First-principles data

reaction NiCp2* + O* → Ni(cyclo[CCHCHCHCH])(Cp)* + OH* on Ni(111) by optB88-vdW//rev-vdW-DF2 (remark: the same calculation in rev-vdW-DF2 missed its lab check) => activation energy Ea (reference: reactants adsorbed separately) 1.17 eV